When the etch step (*C)SiH3 + H(g) → *C• + SiH4(g) (H• breaking the last Si-C back bond, from the Si side; once the site has reacted with 2 H2) on SiC (4H polytype, (0001) surface, each top Si singly H-terminated) (0.98 nm² cell) is calculated with r2SCAN+rVV10 (remark: may include the relief of strain in an etched pit; on the hexagonally stacked one of this polytype's two terraces), the highest occupied level of the slab (after the step, with any gaseous product gone, relative to vacuum) is -6.01 eV, the lowest unoccupied level of the slab (after the step, with any gaseous product gone, relative to vacuum) is -4.56 eV and the change in the cell's outward dipole (after the step, with any gaseous product gone, from the surface before the step) is 0.00 e Å.

We ran HSE06 on r2SCAN geometries on an O atom (bonded to 2 In and 1 Ga at 1.83 to 2.18 Å) in amorphous In-Ga-Zn-O (In:Ga:Zn = 5:1:3) (defect-free, quenched sample 5) (remark: such values missed their lab check; a learned potential made the glass) and found that its quadrupole coupling C_Q of ¹⁷O is 5.67 MHz.

When COOH on Ir(111) in the presence of preadsorbed EtCp (1.2 ligands/nm²) (1.61 nm² cell) is calculated with rev-vdW-DF2 (remark: this method missed its lab check on clean surfaces), the formation energy (against H2O(g), CH4(g) and H2(g)) is 0.94 eV.

When the reaction Hf* + 4 F* + CH3COOH(g) → Hf vacancy + HfF3(CH3COO)(g) + HF(g) at a top Hf atom (originally bonded to 6 F; already out on the surface, 6.3 Å from its lattice site) on fluorinated (1̄11)-oriented slab of monoclinic HfO₂ with 18.3 × 10¹⁴ fluorine atoms per cm² (in a rebuilt form of the surface, 1.31 nm² cell) is calculated with HSE06-D3(BJ)//r2SCAN+rVV10 (remark: r2SCAN+rVV10 missed its lab check on which materials etch; the surface has many rebuilt forms, and lower ones may exist; the surface is metastable, as it has a lower form), the overall reaction energy per atom removed is 2.53 eV.

When the reaction H(g) → H(surface) on H-adsorbed Au(100) (θ = 17.8 H/nm², initially adsorbate-free surface) (1.34 nm² cell) is calculated with rev-vdW-DF2//r2SCAN+rVV10 (remark: r2SCAN+rVV10 missed its lab check; a rebuilt layer, which a real surface needn't reach), the mean reaction energy (from zero up to this coverage) is -2.19 eV.

We ran binary-encounter-Bethe (BEB) theory on G0W0 levels//ωB97X-D3(BJ) on gaseous S(NEt2)2 (name: bis(diethylamido)sulfur) (remark: this method missed its lab check) and found that its peak total electron-impact ionization cross section is 32.9 Å².

When the bimolecular oxidative-addition reaction between Rh(CH₂CHCH₂)(CO)(g) and CH₃OH(g) producing RhH(CH₂CHCH₂)(CH₃O)(CO)(g) is calculated with ωB97X-D3(BJ), the Hirshfeld charge on the Rh in the product is 0.40 e.

When the C_O-Sc_Zr associate in monoclinic zirconia (charge 0, spin 1/2, on the O site with 3 Zr at a mean 2.09 Å, about C1 symmetry, nucleus: Sc with 6 O at 2.07 to 2.26 Å and 1 C at 2.30 Å, part of the defect, 2.3 Å from the atom with the most spin) is calculated with r2SCAN on HSE06 geometries (remark: not checked against measurements; this charge is never the stable one), the quadrupole coupling eQVzz/h of ⁴⁵Sc is 16.9 MHz.

When atomic Si adsorbed on Si-terminated tetragonal WSi2(112) precovered with 14.5 Si per nm² (1.24 nm² cell) is calculated with r2SCAN+rVV10//rev-vdW-DF2 (remark: the same calculation in rev-vdW-DF2 missed its lab check on clean surfaces; the search may have missed a lower arrangement of the layer), the formation energy (against SiH4(g) and H2(g)) is -0.17 eV and the change in adsorption energy from the clean surface (positive if weaker) is -0.11 eV.

When a Cl atom (bonded to Mo, and to Al of the surface; one of 4 alike) of intact adsorbed MoCl5 on Al(111) (clean surface) (coverage 0.91 per nm²) is calculated with r2SCAN+rVV10 (remark: may be in another magnetic state), the bond length Cl-Mo is 2.50 Å, the bond length Cl-Al (to the surface) is 2.34 Å and the height above the adsorbate-free surface's top heavy atom is 2.6 Å.

When an N dangling bond (backed by two Si and one Ga) near the interface of Si₃N₄ on the polar faces of Al₀.₂₅Ga₀.₇₅N (1.3 Å into the amorphous Si3N4 from interface 1, the metal face, (0001), of Al0.25Ga0.75N against Si3N4) is calculated with HISS (remark: one site in one model; the carrier is trapped on other atoms nearby; involves a charge at which the stack's own anions bond to each other; the same calculation in HSE06 missed its lab check), the transition level above valence band of Al0.25Ga0.75N (+1/0) is 1.40 eV.

When the gas-phase protolysis SiH(N(CH3)2)3 + CH3OH → SiH(N(CH3)2)2(OCH3) + HN(CH3)2 is calculated with ωB97X-D3(BJ), the Si-N distance (reacting bond in the first reactant) is 1.72 Å, the Si-N Mayer bond order (reacting bond in the first reactant) is 1.14, the Hirshfeld charge on the Si in the first reactant is 0.41 e, the H-O distance (reacting bond in the second reactant) is 0.96 Å and the H-O Mayer bond order (reacting bond in the second reactant) is 0.98.

When the Li_In defect in zinc-blende indium phosphide (F4̄3m, #216) (charge -2) is calculated with DFT-r2SCAN, the Bader charge of P (mean over 4 atoms 2.4 Å from the defect's centre) is -0.89 e and the Bader charge of In (mean over 11 atoms 4.1 Å from the defect's centre) is 0.81 e.

When gaseous ZnHEt (name: ethylhydridozinc) is calculated with binary-encounter-Bethe (BEB) theory on G0W0 levels//ωB97X-D3(BJ) (remark: not checked against measurements), the electron energy at the peak of the ionization cross section is 77 eV.

When the band of the wag of H bonded to Mo and Si (the higher in wavenumber of 2 such; one mode per cell) at the reacting site before the step SiH2Cl* → SiH2* + Cl* (earlier: SiH2Cl2 dissociates at its bond to Cl) on bare Mo(110) (1.1 nm² cell) is calculated with rev-vdW-DF2 (remark: not checked against measurements), the infrared intensity (per cell, field normal to the surface) is 8.6 km/mol.

We ran DD-r2SCAN on Tc on Ga's site in zinc-blende GaP (F-43m) (in its lowest form at each charge) (remark: not checked against measurements) and found that its relaxation volume (charge -1, Fermi level at the valence band top) is -2.1 Å³, its relaxation volume (charge -1, Fermi level at the conduction band bottom) is 0.8 Å³, its slope of the formation energy with tensile biaxial strain in the (001) plane (charge -1, Fermi level at the valence band top) is 14 meV/%, its slope of the formation energy with tensile strain under uniaxial stress along [110] (charge -1, Fermi level at the valence band top, minimum over orientations) is -10 meV/% and its slope of the formation energy with tensile strain under uniaxial stress along [110] (charge -1, Fermi level at the valence band top, maximum over orientations) is 23 meV/%.